rocksalt yttrium monoselenide by PET-OMat-S (machine-learned potential) -> longitudinal wave velocity of the polycrystalline aggregate 4.095 km/s, S-wave velocity of the polycrystalline material 1.713 km/s, Debye characteristic temperature from elastic data 200.0 K
CdCr2Te4 (Fd-3m, #227) by MACE-MPA-0 (machine-learned potential) -> longitudinal wave velocity of the polycrystalline aggregate 3.566 km/s, S-wave velocity of the polycrystalline material 1.756 km/s, Debye characteristic temperature from elastic data 191.2 K